Calculated properties

PBEsol+DMFT at 600 K with no U on the anions run on MnVO₄ (P1̄), double counting: following, bands: pbesol, kelvin: 600, wavelength: 633 finished: paramagnetic band gap in the DMFT optical calculation = 0.8 eV, reflectance at a wavelength of 633 nm from dynamical mean-field theory = 29 %, optical absorption coefficient α at λ = 633 nm (DMFT) = 13.7 per μm, DMFT absorption onset (α = 5 μm⁻¹) in the insulating state = 1.6 eV, fraction of incident solar energy absorbed by the 200 nm insulating layer in DMFT = 66 %
HSE06 run on Zn4Ga3B3O13 (P-43n) finished: theoretical smallest direct band-gap energy Eg,dir = 4.45 eV
r2SCAN+U run on Al₁₉CrO₃₀ (P1) finished: cell volume per atom = 8.6 A^3/atom
r2SCAN run on TaON (C2/m) finished: r2SCAN phonon thermal conductivity κph in the direction of best heat conduction at 300 K = 12.30 W m⁻¹ K⁻¹
HSE06 run on Be5Ge2Si3N10 (P-4m2) finished: enthalpy of formation = -1.05 eV atom⁻¹
r2SCAN+U with the gap of HSE06, with independent particles run on Nb6V3O11 (R-3m) finished: film extinction coefficient at 365 nm = 1.67, film n at 365 nm = 2.78
PBEsol run on hexagonal TiB₂ finished: electrical resistivity at 300 K = 6.4 micro-ohm cm [experimental value: resistivity = 7 μΩ cm]
r2SCAN run on ordered Mg₀.₅Zn₀.₅O (P6₃/mmc) finished: enthalpy of formation = -2.04 eV atom⁻¹
Boltzmann equation in the hybrid HSE06 run on AgAlSe₂ (Pna2₁), temperature: 300 finished: average κL at 300 K (HSE06, BTE) = 0.99 W m⁻¹ K⁻¹, min. principal κL (300 K, BTE, HSE06) = 0.83 W m⁻¹ K⁻¹, ratio of κL along the most conductive direction to that along the least conductive at 300 K (Boltzmann transport, HSE06) = 1.33, average phonon broadening relative to mode frequency at 300 K from the BTE with the HSE06 hybrid functional = 3.97 %, κC/(κP + κC) at 300 K (phonon BTE, HSE06) = 13.01 %
r2SCAN+rVV10 run on DySi3O (P-3m1) finished: crystal density = 4.80 g/cm³, formation energy ΔEcp relative to the most competing phases = 8 meV per atom
Boltzmann equation in r2SCAN+U run on BaSr2Y2Cu2PtO10 (Cm) (remark: without scattering by spins) finished: κL,max/κL,min at 300 K from the r²SCAN+U phonon BTE = 1.49, smallest principal value of the lattice thermal conductivity tensor at 300 K from the Boltzmann transport equation with r²SCAN+U = 1.74 W m⁻¹ K⁻¹, κl,avg at T = 300 K from r²SCAN+U = 2.29 W m⁻¹ K⁻¹
AMSET without the carriers' screening of phonons (r2SCAN's bands fitted to HSE06's, with spin-orbit coupling) run on Na₂AuP (Cmcm), temperature: 600, bands: hse06, carriers: electrons, doping: 19 finished: electron mobility at 600 K (AMSET) = 79 cm²/Vs, AMSET electron mobility along the second-best axis at 600 K = 29 cm²/Vs, Fröhlich scattering fraction for electrons in the impurity-free crystal at 600 K = 97 %, electron POP scattering rate at 600 K (undoped crystal) = 102.3 per ps, AMSET-calculated mobility at 600 K for an electron concentration of 10¹⁹ cm⁻³ = 70 cm²/Vs, n-type electrical conductivity from AMSET at a carrier density of 10¹⁹ cm⁻³ and T = 600 K = 113 S/cm
r2SCAN+rVV10 run on PdPt₃Si₄S₄ (R3) finished: bulk modulus B = 157 GPa
a switching path (energies and Berry phases in r2SCAN) run on BaPb14Ti16SnO48 (P4mm) finished: ideal polarisation reversal field = 5.1 MV/cm
r2SCAN run on MoGa5 (I4/mcm) finished: magnetic moment = 0.00 Bohr magnetons per atom
r2SCAN run on ZnAlSiAsTe₃ (Cm), (111) surface finished: E_surf = 0.42 J/m²
Boltzmann equation in r2SCAN, with Si's mass set to 72.6 run on ZnGe₃Si₄As₂ (I4̄m2), temperature: 300, mass of: Si, mass: 72.6 finished: relative coherence contribution to the lattice thermal conductivity at 300 K (BTE, r2SCAN, one element's mass changed) = 0.54 %, 4-phonon to total scattering rate ratio τ_4ph⁻¹/τ_tot⁻¹ for heat-carrying modes with one element's mass rescaled (phonon BTE, r2SCAN, 300 K) = 8.3 %, κ-weighted median phonon MFP at 300 K with mass substitution on one element (Boltzmann transport, r2SCAN meta-GGA) = 183.7 nm, r2SCAN phonon thermal conductivity in the a direction at 300 K from Boltzmann transport theory with one element's mass artificially altered = 36.79 W m⁻¹ K⁻¹, b-direction κph at 300 K from the Peierls–Boltzmann equation at the r²SCAN level, with one element assigned a different atomic mass = 36.79 W m⁻¹ K⁻¹, κL along c at 300 K (r2SCAN BTE, mass of one atomic species changed) = 20.64 W m⁻¹ K⁻¹
HSE06 run on CaZn₂Ti₂Ta₂O₁₂ (P1̄) finished: enthalpy of formation = -2.79 eV atom⁻¹
r2SCAN+rVV10 run on CsGaS2-mC16 (C2/c), (010) surface finished: E_vac − E_VBM = 4.93 eV
r2SCAN+U run on Mg₆VO₇ (R3̄) finished: magnetic moment = 0.00 Bohr magnetons per atom
r2SCAN run on LiB₄ (Immm) finished: enthalpy of formation = 0.32 eV atom⁻¹
r2SCAN run on PdPt₄S₅ (Cccm) finished: crystal density = 9.30 g/cm³, formation energy ΔEcp relative to the most competing phases = 1 meV per atom, cohesive energy = 4.69 eV atom⁻¹
HSE06 run on BiGeTe₃ (P3̄1m) finished: theoretical smallest direct band-gap energy Eg,dir = 0.76 eV
r2SCAN+rVV10 run on LuTiN₂ (P4/nmm) finished: magnetic moment = 0.00 Bohr magnetons per atom